Computed values

Formula & Symmetry & Case & Functional & Remark & Result & experimental value \\
\hline
MnP-type iridium monosilicide & - & - & GGA-PBEsol & - & net spin moment 0.0 μB per atom & - \\
AgCu₂NbSe₄ & P4̄2m & - & HSE & - & average volume per atom 26 Å³ per atom & - \\
Y₃HfN₄ & R3̄m & - & r²SCAN & - & average volume per atom 14 Å³ per atom & - \\
(100)-oriented double perovskite Ba₂YBiO₆ surface & Fm3̄m & - & band alignment in G0W0 (on r²SCAN's bands) & - & IP (G0W0, most stable surface) 6.11 eV; EA (G0W0, most stable surface) 1.69 eV & - \\
Ag₈Zn₄Sc₃MoF₂₈ & Pm & - & r²SCAN & - & computed band gap Eg 1.0 eV & - \\
CaMg3Ag2 & P6/mmm & - & r²SCAN & - & net spin moment 0.0 μB per atom & - \\
Mg(CH₅N₃)₆(BH₄)₂ & R3̄ & - & r²SCAN+rVV10 & - & average volume per atom 8 Å³ per atom & - \\
(101)-oriented GeAsTe₂ surface & P4/mmm & - & r²SCAN+rVV10 & - & surface energy 0.2 J m-2 & - \\
K2GeSe3 & P-1 & - & DD-r²SCANH with spin-orbit coupling & - & computed band gap Eg 3.4 eV & - \\
Sr₂Sn & Pnma & - & r²SCAN & - & formation energy -0.8 eV atom⁻¹ & - \\
Sr(N3)2 & Fddd & - & r²SCAN & - & crystal density 2.73 g/cm3; formation energy ΔEcp relative to the most competing phases 60 meV/atom; cohesive energy 4.59 eV atom⁻¹ & density 2.73 g/cm³ \\
(001)-oriented Tb₃Co₂Ge₄ surface & C2/m & - & r²SCAN & on the Tb side of (001), O next to Tb, H to Co and Tb & dissociation barrier of adsorbed H₂O (r2SCAN) 0.10 eV; r2SCAN final-state (FS) energy of H₂O split into neighbouring adsorbates -2.46 eV; r²SCAN transition state energy for dissociative chemisorption of H₂O -0.815 eV & - \\
(101̄2)-oriented Ni₂Sn surface & P6₃/mmc & no spin & r²SCAN+rVV10 & - & surface energy 1.5 J m-2 & - \\
PtGeS & Pca2₁ & - & DD-RSH-CAM with spin-orbit coupling & - & computed band gap Eg 1.2 eV & - \\
(112̄2)-oriented W₅N₆ surface & P6₃/mcm & - & r²SCAN & - & surface energy 2.8 J m-2 & - \\
aluminum orthoarsenate & I4̄ & - & r²SCAN & - & net spin moment 0.0 μB per atom & - \\
Ti2CuGa & P4/mmm & (211) surface & r²SCAN & - & work function 4.0 eV & - \\
LiCaBi & Pnma & - & r²SCAN+rVV10 & - & elastic shear modulus 27 GPa; tensile modulus 65 GPa & - \\
ZrNb2Fe9 & P3m1 & - & r²SCAN & - & average volume per atom 14 Å³ per atom & - \\
HoCoSi₂ & Cmcm & - & r²SCAN & - & formation energy -0.8 eV atom⁻¹ & - \\
Cs₃Fe₂F₉ & P6₃/mmc & - & r²SCAN+U & - & crystal density 4.40 g/cm3; formation energy ΔEcp relative to the most competing phases 0 meV/atom & - \\
Ba16CuGe15Si16 & R3 & - & r²SCAN & - & K0 52 GPa & - \\
Sr₂MgUO₆ & P2₁/c & - & HSE06 with spin-orbit coupling where it matters, at 300 K & - & density of states effective mass for electrons mde with the HSE06 hybrid functional 40.14 m_0 & - \\
Sc₆AsS₃ & P2₁/m & - & r²SCAN & - & K0 88 GPa & - \\
verbeekite (palladium diselenide) & - & Niᵢ & the study of a defect (r²SCAN, against HSE06's band edges) & - & ΔEf of the defect at midgap under optimal growth conditions for its formation 0.96 eV; midgap interstitial formation energy E_form relative to the elemental phase 0.34 eV & - \\
Sc5AsTe5 & Cm & - & r²SCAN & - & average volume per atom 27 Å³ per atom & - \\
Sc₈Te & I4/mmm & - & r²SCAN & - & K0 59 GPa & - \\
moganite (silicon(IV) oxide) & C2/c & vanadium dopant on a Si site & the study of a defect (r²SCAN, against HSE06's band edges) & - & ΔEf of the defect at midgap under optimal growth conditions for its formation 1.20 eV & - \\
Sr₃Zr₂O₇ & I4/mmm & - & r²SCAN, without spin-orbit coupling, over all directions & - & electron effective mass m* 0.56 m_0 & - \\
Aurivillius-phase strontium bismuth tantalum oxide & Cmc2₁ & - & r²SCAN & - & computed band gap Eg 3.0 eV & band gap 3.94 eV (photoconductivity) \\
TlAlI₄ & P2₁/c & - & r²SCAN+rVV10 & - & formation energy -0.8 eV atom⁻¹ & - \\
(110)-oriented cubic double perovskite strontium magnesium tungstate surface & - & - & r²SCAN & - & E_vac − E_VBM 5.9 eV & - \\